[r²SCAN] Sn3Ge4Se2Te5 [Cm]: ΔE_f = -0.15 eV per atom
[r²SCAN] Sn3GeSSe7 [Cm] (remark: doubtful: it includes the strain energy of another functional's geometry): ΔE_f = -0.35 eV per atom
[GGA-PBEsol] W2MoCrC4 [P-62m]: ΔE_f = -0.06 eV per atom
[GGA-PBEsol] ZrHf2SiC4 [P3m1]: ΔE_f = -0.16 eV per atom
[GGA-PBEsol] W8Ta [I4/mmm]: ΔE_f = -0.05 eV per atom
[DFT-LDA] Mg6Ca3Sb2PAs3 [P31m] (remark: doubtful: it includes the strain energy of another functional's geometry): ΔE_f = -0.90 eV per atom
[HSE] YWN3 [Pmc21]: ΔE_f = -1.01 eV per atom
[GGA-PBEsol] ZnPd2Y3 [P-3m1]: ΔE_f = -0.69 eV per atom
[PET-OMAD-S (machine-learned potential)] La2IrRhB2N2 [P-4m2]: ΔE_f = -1.05 eV per atom
[r²SCAN] V2Sc [I4/mmm]: ΔE_f = 0.11 eV per atom
[MACE-MPA-0 (machine-learned potential)] Ta4CoSi [I422]: ΔE_f = -0.45 eV per atom
[optB86b-vdW] YSc4AlN6 [P3m1]: ΔE_f = -1.93 eV per atom